First-principles data

1. YAl3O6 (yttrium aluminum oxide) (space group C2/c): r2SCAN meta-GGA ⟨V_Bader⟩(Y) 12.0 Å³, ⟨V_Bader⟩(Al) 3.4 Å³, ⟨V_Bader⟩(O) 14.1 Å³
2. La-Y-Bi compound La2YBi3 (space group Immm): r2SCAN+rVV10 ⟨V_Bader⟩(La) 24.7 Å³, ⟨V_Bader⟩(Y) 18.4 Å³, ⟨V_Bader⟩(Bi) 46.7 Å³
3. caesium tetraiodomercurate (space group P21/m): r2SCAN+rVV10 ⟨V_Bader⟩(Cs) 41.5 Å³, ⟨V_Bader⟩(Hg) 27.5 Å³, ⟨V_Bader⟩(I) 54.8 Å³
4. Mg-Rh-Zn compound Mg8RhZn2 (space group C2/m): r2SCAN meta-GGA ⟨V_Bader⟩(Mg) 8.0 Å³, ⟨V_Bader⟩(Rh) 57.8 Å³, ⟨V_Bader⟩(Zn) 44.2 Å³
5. K3LaY2Te6 (space group C2/m): r2SCAN+rVV10 ⟨V_Bader⟩(K) 22.4 Å³, ⟨V_Bader⟩(La) 23.5 Å³, ⟨V_Bader⟩(Y) 16.7 Å³, ⟨V_Bader⟩(Te) 51.5 Å³
6. LiPd4HgP (lithium palladium mercury phosphide) (space group P4/mmm): r2SCAN meta-GGA ⟨V_Bader⟩(Li) 3.4 Å³, ⟨V_Bader⟩(Pd) 17.6 Å³, ⟨V_Bader⟩(Hg) 22.3 Å³, ⟨V_Bader⟩(P) 12.6 Å³
7. La5Zn2Si (lanthanum zinc silicide) (space group I4/mcm): r2SCAN meta-GGA ⟨V_Bader⟩(La) 27.5 Å³, ⟨V_Bader⟩(Zn) 28.0 Å³, ⟨V_Bader⟩(Si) 34.7 Å³
8. Ni3IrGe2 (nickel iridium germanide) (space group Pmc21): r2SCAN meta-GGA ⟨V_Bader⟩(Ni) 11.0 Å³, ⟨V_Bader⟩(Ir) 16.9 Å³, ⟨V_Bader⟩(Ge) 12.2 Å³
9. LiAuI4 (lithium gold iodide) (space group P21/c): r2SCAN+rVV10 ⟨V_Bader⟩(Li) 4.2 Å³, ⟨V_Bader⟩(Au) 22.7 Å³, ⟨V_Bader⟩(I) 43.1 Å³
10. MgAg2GeSe4 (space group I-4): r2SCAN+rVV10 ⟨V_Bader⟩(Ag) 23.6 Å³, ⟨V_Bader⟩(Mg) 6.8 Å³, ⟨V_Bader⟩(Ge) 15.9 Å³, ⟨V_Bader⟩(Se) 33.4 Å³
11. LaAcH6 (lanthanum actinium hydride) (space group R-3m): r2SCAN meta-GGA ⟨V_Bader⟩(La) 20.0 Å³, ⟨V_Bader⟩(Ac) 22.2 Å³, ⟨V_Bader⟩(H) 8.4 Å³
12. Y2Zn3Ge4 (yttrium zinc germanide) (space group Cmce): r2SCAN meta-GGA ⟨V_Bader⟩(Y) 16.1 Å³, ⟨V_Bader⟩(Zn) 14.7 Å³, ⟨V_Bader⟩(Ge) 23.0 Å³
13. Sr2Y3Sn4 (space group P21/c): r2SCAN meta-GGA ⟨V_Bader⟩(Sr) 21.5 Å³, ⟨V_Bader⟩(Y) 18.9 Å³, ⟨V_Bader⟩(Sn) 44.6 Å³
14. Ba-Pd-Ga-Sn compound Ba2Pd4Ga3Sn (space group P-4m2): r2SCAN meta-GGA ⟨V_Bader⟩(Ba) 25.1 Å³, ⟨V_Bader⟩(Pd) 23.3 Å³, ⟨V_Bader⟩(Ga) 17.9 Å³, ⟨V_Bader⟩(Sn) 23.1 Å³
15. La3SnO (lanthanum tin oxide) (space group C2/m): r2SCAN+rVV10 ⟨V_Bader⟩(La) 27.0 Å³, ⟨V_Bader⟩(Sn) 44.1 Å³, ⟨V_Bader⟩(O) 13.2 Å³
16. La-Rh-Sn compound LaRhSn (space group P-62m): r2SCAN meta-GGA ⟨V_Bader⟩(La) 21.6 Å³, ⟨V_Bader⟩(Rh) 23.6 Å³, ⟨V_Bader⟩(Sn) 23.9 Å³
17. Ti6InSi (titanium indium silicide) (space group P-6m2): r2SCAN meta-GGA ⟨V_Bader⟩(Ti) 14.0 Å³, ⟨V_Bader⟩(In) 25.4 Å³, ⟨V_Bader⟩(Si) 24.4 Å³
18. Y2Bi2O7 (space group Cm): r2SCAN meta-GGA ⟨V_Bader⟩(Y) 12.8 Å³, ⟨V_Bader⟩(Bi) 17.1 Å³, ⟨V_Bader⟩(O) 14.1 Å³
19. Rb3NaSe2 (space group Ibam): r2SCAN+rVV10 ⟨V_Bader⟩(Rb) 31.5 Å³, ⟨V_Bader⟩(Na) 10.5 Å³, ⟨V_Bader⟩(Se) 53.1 Å³
20. BaCrC (barium chromium carbide) (space group P4/nmm): r2SCAN+rVV10 ⟨V_Bader⟩(Ba) 37.9 Å³, ⟨V_Bader⟩(Cr) 10.3 Å³, ⟨V_Bader⟩(C) 16.1 Å³
21. Sr2CeHfAs4 (strontium cerium hafnium arsenide) (space group P2/m): r2SCAN+rVV10 ⟨V_Bader⟩(Sr) 19.4 Å³, ⟨V_Bader⟩(Ce) 20.1 Å³, ⟨V_Bader⟩(Hf) 15.1 Å³, ⟨V_Bader⟩(As) 34.1 Å³
22. Fe-Rh-Zn compound FeRh6Zn (space group P4/mmm): r2SCAN meta-GGA ⟨V_Bader⟩(Fe) 9.8 Å³, ⟨V_Bader⟩(Rh) 14.7 Å³, ⟨V_Bader⟩(Zn) 10.3 Å³
23. ErCl3 (space group C2/m): r2SCAN+rVV10 ⟨V_Bader⟩(Er) 14.1 Å³, ⟨V_Bader⟩(Cl) 33.2 Å³
24. Ac5Sn2O12 (space group C2/m): r2SCAN meta-GGA ⟨V_Bader⟩(Ac) 22.5 Å³, ⟨V_Bader⟩(Sn) 10.2 Å³, ⟨V_Bader⟩(O) 16.2 Å³